Calculated properties

Task: estimate the DFT (PBEsol) result for TiMoN2 in P-6m2, hexagonal (4 GPa).
Answer: lowest optical phonon frequency at Γ (imaginary shown as negative) 188.4 cm^-1

Task: estimate the Stillinger-Weber (force field) result for Hg3SeTe2 in P3m1, trigonal.
Answer: lowest optical phonon frequency at Γ (imaginary shown as negative) 32.68 cm^-1

Q: What does r²SCAN+rVV10 give for Pb2AlTaO6 in Fm-3m, cubic (at the lattice parameters of Ba2AlTaO6)?
A: The lowest optical phonon frequency at Γ (imaginary shown as negative) is -50.24 cm^-1.

Task: estimate the DFT (PBE) result for epsilon-FeSi in P213.
Answer: lowest optical phonon frequency at Γ (imaginary shown as negative) 208.1 cm^-1

Q: What does PET-MAD-S 1.6+D3(BJ) (machine-learned potential) give for Al3V3N8 in R-3m, rhombohedral?
A: The lowest optical phonon frequency at Γ (imaginary shown as negative) is -173.2 cm^-1.

Task: estimate the PET-OMat-S (machine-learned potential) result for KEuHfMoO6 in F-43m, cubic.
Answer: lowest optical phonon frequency at Γ (imaginary shown as negative) -128.3 cm^-1

Task: estimate the PET-OMat-S (machine-learned potential) result for Ge5HfN8 in Pm, monoclinic.
Answer: lowest optical phonon frequency at Γ (imaginary shown as negative) 61.34 cm^-1

Q: What does DFT (PBE) give for α-CoSO4 (1.5 GPa)?
A: The lowest optical phonon frequency at Γ (imaginary shown as negative) is 108.7 cm^-1.

Q: What does MEAM (force field) give for MnNi2 in P-3m1, trigonal?
A: The lowest optical phonon frequency at Γ (imaginary shown as negative) is 123.0 cm^-1.

Q: What does DFT (PBEsol) give for TiTaW in Imma, orthorhombic?
A: The lowest optical phonon frequency at Γ (imaginary shown as negative) is 109.3 cm^-1.

Task: estimate the MACE-MPA-0 (machine-learned potential) result for La2FeSnS6 in Fm-3m, cubic.
Answer: lowest optical phonon frequency at Γ (imaginary shown as negative) -166.4 cm^-1

Task: estimate the PET-OMat-S (machine-learned potential) result for W3Co3Ge2Si in P-62m, hexagonal.
Answer: lowest optical phonon frequency at Γ (imaginary shown as negative) 82.06 cm^-1

Task: estimate the DFT (PBEsol) result for W2MoSi6 in C2/m, monoclinic ((010) in-plane biaxial strain of -0.5%).
Answer: lowest optical phonon frequency at Γ (imaginary shown as negative) 130.6 cm^-1

Q: What does DFT (PBE) give for TiGeO4 in Pmn21?
A: The lowest optical phonon frequency at Γ (imaginary shown as negative) is 68.91 cm^-1, the average ε∞ is 6.019 and the directionally averaged long-wavelength refractive index is 2.453.

Task: estimate the PET-OMat-S (machine-learned potential) result for spinel CdCr2S4 in Fd-3m, cubic (biaxially strained by +1% in the (001) plane, cell otherwise fixed).
Answer: lowest optical phonon frequency at Γ (imaginary shown as negative) 81.26 cm^-1

Q: What does MACE-MPA-0 (machine-learned potential) give for InBP2 in P-4m2, tetragonal?
A: The lowest optical phonon frequency at Γ (imaginary shown as negative) is 99.25 cm^-1.

Q: What does optB88-vdW give for Ir2NiSi6 in I4/mmm, tetragonal?
A: The lowest optical phonon frequency at Γ (imaginary shown as negative) is 86.31 cm^-1.

Task: estimate the DFT (PBE) result for α-ZrSi in Pnma, orthorhombic.
Answer: lowest optical phonon frequency at Γ (imaginary shown as negative) 147.0 cm^-1

Task: estimate the SevenNet-0 (machine-learned potential) result for Ge2Sb2S2Te3 in Cm, monoclinic.
Answer: lowest optical phonon frequency at Γ (imaginary shown as negative) -161.8 cm^-1

Q: What does DFT (PBEsol) give for a two-dimensional (2D) nanosheet of Ga4TeSSe2?
A: The lowest optical phonon frequency at Γ (imaginary shown as negative) is 51.32 cm^-1.

Task: estimate the DFT (PBEsol) result for AlMoN2 in P-3m1 (on the lattice of CrMoN2).
Answer: lowest optical phonon frequency at Γ (imaginary shown as negative) 247.1 cm^-1

Task: estimate the DFT (PBEsol) result for Li3Bi in P63/mmc (+0.8% uniaxial strain along [11-20]).
Answer: lowest optical phonon frequency at Γ (imaginary shown as negative) 37.50 cm^-1

Q: What does DFT (PBEsol) give for Cd2SSe in P4/mmm, tetragonal (+1.6% axial strain along [001] at fixed cross-section)?
A: The lowest optical phonon frequency at Γ (imaginary shown as negative) is 38.84 cm^-1.

Task: estimate the DFT (PBE) result for In3AlGa2P6 in P31m, trigonal.
Answer: lowest optical phonon frequency at Γ (imaginary shown as negative) 64.98 cm^-1

Task: estimate the PET-MAD-S 1.6 (machine-learned potential) result for TiWCB in R3m, rhombohedral.
Answer: lowest optical phonon frequency at Γ (imaginary shown as negative) 142.2 cm^-1

Q: What does DFT (PBEsol) give for rock-salt TiC in Fm-3m, cubic ((111) in-plane biaxial strain of +2%)?
A: The lowest optical phonon frequency at Γ (imaginary shown as negative) is 489.4 cm^-1.

Task: estimate the DFT (PBE) result for 2H-Ag.
Answer: lowest optical phonon frequency at Γ (imaginary shown as negative) 63.24 cm^-1

Q: What does PET-OMat-S (machine-learned potential) give for Ti2Mo5CrN8 in P3m1?
A: The lowest optical phonon frequency at Γ (imaginary shown as negative) is 67.38 cm^-1.

Task: estimate the DFT-LDA result for AgZr2 in I4/mmm, tetragonal.
Answer: lowest optical phonon frequency at Γ (imaginary shown as negative) 122.5 cm^-1

Task: estimate the DFT (PBEsol) result for Al5PAs4 in R3m.
Answer: lowest optical phonon frequency at Γ (imaginary shown as negative) 51.77 cm^-1, average ε∞ 9.290 and directionally averaged long-wavelength refractive index 3.048

Task: estimate the DFT (PBEsol) result for SnGeS2 in P4/mmm, tetragonal.
Answer: lowest optical phonon frequency at Γ (imaginary shown as negative) -154.5 cm^-1

Q: What does DFT (PBE) give for SrFI in P63/mmc, hexagonal?
A: The lowest optical phonon frequency at Γ (imaginary shown as negative) is 48.58 cm^-1.